Calculations on a sheet of InSbTe₃ with RPBE yield an E_vac − EF of 4.93 eV.
Calculations on Cd₂AsBr [R3̄m] with DFT (LDA) (remark: without LO-TO splitting) yield a top zone-centre optical mode of 152 cm^-1.
Calculations on TlPbCl₂Br [Pmma] with SevenNet-l3i5 (machine-learned potential) yield a softest optical mode frequency at q = 0 (negative if unstable) of -29.77 cm^-1.
With DFT-PBE, we obtain for a sheet of tin platinum selenide SnPtSe₄ (under an in-plane biaxial strain of +1.5%) an E_vac − E_VBM of 5.60 eV.
Calculations on the indium gallium phosphide In₃GaP₄ [R3m] ((0001)-plane biaxial strain: -2.4%) with LAK yield an average electron effective mass of 0.15 m0.
With TPSS, we obtain for the tantalum vanadium selenide TaVSe₅ [I4mm] (at 3 GPa) an average DOS within approximately ±0.2 eV of the Fermi level of 0.591 states/eV per atom, a spin polarisation in the vicinity of the Fermi level of 20.17 % and a largest local magnetic moment (spin contribution) of 0.481 μ_B.
With MACE-MPA-0 (machine-learned potential), we obtain for the palladium nickel silicide PdNi₃Si₄ [Amm2] a formation energy of -0.44 eV atom⁻¹.
With optB88-vdW, we obtain for the hafnium tantalum nitride HfTaN [Pmn2₁] (Pmn21 atomic arrangement with 50% mixed pairs) (remark: doubtful: it includes the strain energy of another functional's geometry) a ΔE relative to the Pm ordered structure (50% unlike pairs) of -17.20 meV/atom.